First-principles data

HSEsol run on Na2LiGa3S3Se3 (space group P31m), P31m order with 33% unlike pairs (remark: doubtful: it includes the strain energy of another functional's geometry) finished: energy measured from that of the P31m ordering with an unlike-pair fraction of 67% = -5.404 meV per atom
HSEsol run on In3AlGa2P3As3 (space group P31m), P31m order with 33% unlike pairs (remark: doubtful: it includes the strain energy of another functional's geometry) finished: energy measured from that of the P31m ordering with an unlike-pair fraction of 67% = 0.568 meV per atom